crystal  system  theory  remark  Mo–H bond length [Å]  shortest Mo–Mo bond [Å]  largest bonded Mo–Mo distance [Å]  Mo–Ge(ads) bond length [Å]
adsorbate-free Mo(110)  surface Mo atom (bonded to H and 10 Mo, and to Ge of the adsorbate; level with the adsorbate-free surface's top heavy atom; one of 3 alike) beside reacted GeH4 (split into GeH (on Mo) and 3 × H (on Mo)), θ = 0.89 nm⁻²  r2SCAN+rVV10  other products may be lower  1.98  2.68  3.28  2.50